When monoclinic ordered Ta2.5Nb1.5N3 (space group C2/m) is calculated with DFT (r2SCAN), the heat of formation is -1.1 eV per atom. When orthorhombic ordered W1.5Mo0.5Si (space group Fmm2) (-2% uniaxial strain along [100]) is calculated with PBEsol+DMFT, the maximum dynamically screened moment of a d shell in the paramagnetic state is 0.081 μ_B, the maximum instantaneous local moment of a d shell is 1.741 μ_B and the quasiparticle mass enhancement is 1.031. We ran DFT (r2SCAN) on CdHgS2 (space group Pna21) and found that its average volume per atom is 26 Å^3/atom. When Li4Ba2SrCaP4 (space group C2/m) (+0.75% uniaxial strain along [100]) is calculated with hybrid DFT (HSE06), the first-shell Li bond distance (max.) is 2.599 Å and the strain averaged over the two transverse directions is -0.146 %.